1. hexagonal Ti2Al [P63/mmc, No. 194]: PBEsol E_form -0.3 eV per atom
2. ZrZn5 [Cmmm]: HSE06 E_form -0.2 eV per atom